compound & case & method & remark & result \\
\hline
a-IGTO (Sn:In:Ga = 59:27:14) & - & r²SCAN+rVV10 & a learned potential made the glass & electronic dielectric constant 4.31; static dielectric constant 15.9 \\
amorphous Si29Se71 & - & r²SCAN+rVV10 & a learned potential made the glass; this method failed its lab check; its conductivities tend to be low & Allen-Feldman thermal conductivity at 300 K 0.156 W/(m K); thermal diffusivity at 300 K 0.132 mm²/s \\
a-Ta18.7Al5.7Zr5.7Ba1.6O68.3 & - & r²SCAN+rVV10 & a learned potential made the glass; this method failed its lab check; its conductivities tend to be low & Allen-Feldman thermal conductivity (600 K) 0.869 W/(m K) \\
a-Y2O3 & carbon incorporated on the oxygen site (CO), arithmetic mean over sites & HSE06 & this method missed its lab check; a learned potential made the glass & vertical level above valence band (charge 0 to +1) 2.06 eV; vertical level below conduction band (charge 0 to +1) 3.14 eV; vertical level above valence band (charge -1 to 0) 1.94 eV; vertical level below conduction band (charge -1 to 0) 3.26 eV; vertical level above valence band (charge -1 to -2) 4.52 eV; vertical level below conduction band (charge -1 to -2) 0.68 eV \\
a-Zn28.2Zr11.1Sn3.4O57.3 & - & r²SCAN+rVV10 & a learned potential made the glass & density 5.539 g/cm³; Young's modulus 103.782 GPa; mean coordination of the cations 4.846; mean bond length 2.037 Å; formation energy -2.249 eV/atom \\
a-Al14.3Hf10.7Si10.7O64.3 & - & r²SCAN+rVV10 & a learned potential made the glass; this method failed its lab check; its conductivities tend to be low & Allen-Feldman thermal conductivity (100 K) 0.359 W/(m K); Allen-Feldman thermal conductivity (150 K) 0.515 W/(m K); Allen-Feldman thermal conductivity (200 K) 0.634 W/(m K); Allen-Feldman thermal conductivity (250 K) 0.723 W/(m K); Allen-Feldman thermal conductivity (400 K) 0.880 W/(m K); Allen-Feldman thermal conductivity (500 K) 0.933 W/(m K) \\
a-SiN0.562 (2.818 g/cc) & - & r²SCAN+rVV10 & a learned potential made the glass & pressure 2.4 GPa \\
a-Ta21.4Si8.3O70.2 & - & r²SCAN+rVV10 & a learned potential made the glass; this method failed its lab check; its conductivities tend to be low & Allen-Feldman thermal conductivity at 300 K 0.603 W/(m K); thermal diffusivity at 300 K 0.304 mm²/s \\